Formula & Case & Functional & Remark & Result \\
\hline
Cu(100) (clean surface) & ordered monolayer of the amine C18H39N (R-NH2 → RNH2*, R = octadecyl), 2-molecule cell, 4.51 molecules/nm² & rev-vdW-DF2 & not checked against measurements & SAM formation energy per molecule vs the unfunctionalized surface and gas-phase precursor (negative if exothermic) -2.11 eV; reaction energy per unit area relative to the uncoated surface and gas-phase molecules (negative = favorable) -9.5 eV/nm²; WF of the uncoated surface 4.81 eV \\
clean α-Al$_{2}$O$_{3}$(0001) surface & ordered monolayer of the thiol C10H5F17S (R-SH → RS* + H*, R = 1H,1H,2H,2H-perfluorodecyl, H* on a surface anion), 1-molecule cell, 2.56 molecules/nm² & BEEF-vdW on rev-vdW-DF2 geometries & not checked against measurements & SAM formation energy per molecule vs the unfunctionalized surface and gas-phase precursor (negative if exothermic) -2.03 eV \\
Mo(110) (clean surface) & ordered monolayer of the thiol C11H24OS (R-SH → RS* + ½ H2, R = 11-hydroxyundecyl), 1-molecule cell, 3.58 molecules/nm² & r²SCAN+rVV10 on rev-vdW-DF2 geometries & not checked against measurements & SAM formation energy per molecule vs the unfunctionalized surface and gas-phase precursor (negative if exothermic) -3.67 eV; WF of the uncoated surface 4.76 eV \\